[HSEsol] orthorhombic ordered CdS0.5Te0.5 in Pmn21, (100) slab, 8.7 Å thick film: CBM depth below vacuum = 3.85 eV
[DFT-PBEsol] Mg3RhAg2 in P-3m1, (10-10) surface, 7.8 Å film: workfunction = 3.87 eV
[DFT-HSE06] inverse Heusler Fe2CoSi, Ni_{Co}, 1/8 substitution (remark: doubtful: it includes the strain energy of another functional's geometry): ΔE_sub = -1.08 eV
[DFT-r2SCAN] LaBS3 in P21/m, (100) surface, 5.0 Å film: surface energy γ = 0.21 J/m^2
[PET-OMat-S (machine-learned potential)] ZnWO4 in P21/c, (010) surface, 11.7 Å film: surface energy γ = 0.42 J/m^2
[DFT-r2SCAN] Sr2OTe in Cmcm, (010) surface, 14.6 Å film: calculated smallest direct gap = 1.266 eV
[TPSSh] monoclinic Al2InGaSe2S2 in Cm (remark: doubtful: it includes the strain energy of another functional's geometry): mixing enthalpy with respect to Cm In3GaSe2S2 and Cm Al3GaSe2S2 = -1.551 meV atom⁻¹
[DFT-r2SCAN] Co2P2O7 in C2/m, (110) surface, 5.0 Å film (remark: doubtful: the cell's symmetry or starting geometry may have kept it from a lower structure): surface energy γ = 0.60 J/m^2
[MACE-MPA-0 (machine-learned potential)] rhombohedral Pd2Te3 in R-3: atomic volume = 24.9 Å³ per atom
[MACE-MPA-0 (machine-learned potential)] orthorhombic V4NiPd2 in Cmmm: atomic volume = 13.8 Å³ per atom
[HSEsol] NbVNi6 in P-6m2: polycrystalline longitudinal elastic wave velocity v_l = 6.572 km/s, transverse acoustic velocity v_T in polycrystalline form = 3.468 km/s, Debye temperature derived from elastic moduli = 518.0 K
[DFT-r2SCAN] hexagonal ordered Sc1.5Al0.5N in P63/mmc, B_{N}, 1/16 substitution: unit-cell edge length a = 3.213 angstrom, c-axis lattice parameter = 19.80 angstrom, mean distance between the dopant and its 6 nearest neighbours = 2.290 angstrom, change in average atomic volume = 1.526 %